DFT results

With r2SCAN meta-GGA, we obtain for Sc₂Ni₃Be (R3̄m) a density ρ of 5.81 g/cm³, an energy above the convex hull of competing phases of 17 meV/atom, an energy of cohesion of 4.76 eV per atom and an electronic DOS g(EF) of 0.55 per eV per atom.
With r2SCAN+U, we obtain for Ni₄Nb₂O₉ (P3̄c1) a shear modulus of elasticity of 71 GPa and a modulus of elasticity in tension of 188 GPa.
With r2SCAN meta-GGA, we obtain for the (101) surface plane of BaRuO₄ (I4₁/a) a surface energy per unit area of 0.5 J m⁻².
With r2SCAN meta-GGA, we obtain for Nb₇B₄C₄ (Immm) a density ρ of 7.51 g/cm³, an energy above the convex hull of competing phases of -6 meV/atom, an energy of cohesion of 7.44 eV per atom and an electronic DOS g(EF) of 0.19 per eV per atom.
With PBEsol+DMFT at 600 K with no U on the anions, paramagnetic, at long wavelengths, we obtain for hexagonal cobaltous oxide a long-wavelength refractive index from DMFT of 1.946. Measurements on CoO (B1, Fm-3m) find a refractive index of 2.33 (at 589 nm).
With Boltzmann equation in r2SCAN+rVV10, we obtain for Ag₂ZnSiTe₄ (I4̄2m) a coherence fraction κC/(κP + κC) at 300 K in vdW-corrected r2SCAN of 8.69 %, a lattice thermal conductivity anisotropy ratio κ_max/κ_min at 300 K (BTE, r2SCAN) of 1.50, a smallest principal value of the lattice thermal conductivity tensor at 300 K from the Boltzmann transport equation with r²SCAN of 0.92 W/m·K, a mode-averaged phonon linewidth normalized by frequency at 300 K in r2SCAN with van der Waals corrections of 4.0 % and an orientation-averaged phonon thermal conductivity at 300 K from r²SCAN Boltzmann transport calculations of 1.23 W/m·K.
With r2SCAN+rVV10, we obtain for In3AsSe2S (Pmn21) a cell volume per atom of 28 Å^3/atom.
With Boltzmann equation in r2SCAN+rVV10, with S's mass set to 79, we obtain for Mg₆Se₅S (C2/m) (temperature: 300, mass of: S, mass: 79.0) a Tr(κph)/3 at T = 300 K from the phonon Boltzmann equation at the r2SCAN level, with one atomic species assigned a different mass of 6.69 W/m·K, a largest principal value of the r2SCAN BTE lattice thermal conductivity tensor at 300 K with the mass of one element artificially altered of 7.80 W/m·K, a κ_lat along the lowest-conductivity axis (T = 300 K, BTE, r²SCAN, mass of one atomic species changed) of 5.55 W/m·K, a lattice thermal conductivity anisotropy κ_max/κ_min at 300 K with one element's mass changed (BTE, r2SCAN) of 1.40, an isotopically pure average lattice thermal conductivity at 300 K (r2SCAN, BTE, one element's mass changed) of 6.85 W/m·K and a r²SCAN BTE mode-averaged phonon linewidth normalized by frequency at 300 K with mass substitution on one element of 3.07 %.
Calculations on rock-salt ZrN (Fm-3m) with r2SCAN meta-GGA yield a shear modulus of elasticity of 157 GPa and a modulus of elasticity in tension of 392 GPa. In the lab, it shows a shear modulus of 159 GPa (NaCl type) and a Young's modulus of 510 GPa (fcc).
Calculations on Cd4GeSe6 (Cc) with r2SCAN meta-GGA yield a shear modulus of elasticity of 17 GPa and a modulus of elasticity in tension of 44 GPa.
Calculations on MgNiGe₃O₈ (R3̄m) (temperature: 300, mass of: Ge, mass: 58.7) with Boltzmann equation in PET-OMat, on a structure that the potential relaxed and DFT didn't, with Ge's mass set to 58.7 yield an average lattice thermal conductivity at 300 K from the Boltzmann transport equation (machine-learned potential, mass of one element changed) of 10.72 W/m·K, a κL along the highest-κL direction with one element's mass modified (BTE, MLIP, 300 K) of 13.77 W/m·K, a lattice thermal conductivity along the least conductive direction at 300 K (BTE, machine-learned potential, atomic mass of one element changed) of 4.62 W/m·K, a ratio of κph along the most conductive direction to that along the least conductive at 300 K with one element assigned a different mass (Boltzmann transport, ML force field) of 2.98, a mean lattice thermal conductivity κl at 300 K from Boltzmann transport using an ML potential, with all elements monoisotopic and one assigned a different mass of 10.92 W/m·K and a MLIP-BTE average phonon linewidth normalized by frequency at 300 K with mass substitution on one element of 2.07 %.
With r2SCAN+U, with HSE06's ε∞, we obtain for Bi17W3O34 (P1) an ε(0) of 28.
Calculations on BaSi4O9 (P321) with r2SCAN meta-GGA yield a cell volume per atom of 12 Å^3/atom.
Calculations on Tb₅Te₆ (C2/m) with r2SCAN+rVV10 yield a density ρ of 7.52 g/cm³, an energy above the convex hull of competing phases of 21 meV/atom and an electronic DOS g(EF) of 0.35 per eV per atom.
With r2SCAN meta-GGA, we obtain for CaIn₂O₄ (calcium indium oxide) (Pnma) a net spin moment of 0.0 μB/atom.
Calculations on Ba4PdO6 (R-3c) with HSE06 hybrid DFT yield a computed Eg of 2.9 eV.
With r2SCAN+rVV10, we obtain for Zn2TeSe (R3m) a phononic thermal conductivity κph parallel to the crystallographic a axis at 300 K from the BTE at the r2SCAN level of 12.24 W/m·K, a lattice thermal conductivity along the b axis at 300 K (BTE, r2SCAN) of 12.24 W/m·K, a lattice contribution to the c-axis thermal conductivity at 300 K from Boltzmann transport theory at the r2SCAN level of 11.53 W/m·K, a phonon MFP at 50% of cumulative κL at 300 K from the Boltzmann transport equation with r2SCAN of 101.0 nm, an isotope-pure κph at T = 300 K, averaged over directions (BTE, r2SCAN) of 12.53 W/m·K and a fractional four-phonon contribution to the inverse lifetime of heat-carrying phonons at 300 K from Boltzmann transport theory at the r2SCAN level of 17.6 %.
Calculations on RaCa₃Ti₄O₁₂ (P4/mmm) with r2SCANh (remark: without LO-TO splitting) yield a top zone-centre optical mode of 873 cm⁻¹.
With OFR2, we obtain for MnPd2Cu5 (Pbam) a density ρ of 9.72 g/cm³ and an electronic DOS g(EF) of 0.28 per eV per atom.
With r2SCAN meta-GGA, we obtain for HfTi₂C (C2/m) a vF (rms) of 2.01 10⁵ m/s.
With r2SCAN meta-GGA, we obtain for alpha-zirconium monosilicide (Pnma) a λ × mean-squared phonon energy from r2SCAN (SOC correction included, if any) of 138 meV² and an Allen-Dynes logarithmic average frequency ωln (r2SCAN, any SOC correction included) of 25.6 meV.
With r2SCAN meta-GGA, we obtain for the (202̄1) surface plane of CaCu5-type YCu₅ an E_vac − EF of 3.8 eV.
Calculations on KBO₂ (potassium metaborate) (R3̄c) with r2SCAN meta-GGA yield a phononic thermal conductivity κph parallel to the crystallographic a axis at 300 K from the BTE at the r2SCAN level of 1.13 W/m·K, a lattice thermal conductivity along the b axis at 300 K (BTE, r2SCAN) of 1.13 W/m·K, a lattice contribution to the c-axis thermal conductivity at 300 K from Boltzmann transport theory at the r2SCAN level of 0.83 W/m·K, a phonon MFP at 50% of cumulative κL at 300 K from the Boltzmann transport equation with r2SCAN of 5.5 nm, an isotope-pure κph at T = 300 K, averaged over directions (BTE, r2SCAN) of 1.04 W/m·K and a fractional four-phonon contribution to the inverse lifetime of heat-carrying phonons at 300 K from Boltzmann transport theory at the r2SCAN level of 28.2 %.
Calculations on SrInBi (Pnma) with r2SCAN meta-GGA yield a visible light transmittance of a film 10 nm thick of 23 %, a Q_LSP (−ε′/ε″) at 633 nm of 0.00, a power reflection coefficient at 633 nm of 46 %, a ΔR between polarizations at 633 nm of 21 points, an average interband ε2 from 800 to 2500 nm of 10.8 and a volume-normalized absorption cross-section of a small spherical particle in water, averaged over λ = 700–1350 nm of 4.15 μm² per μm³.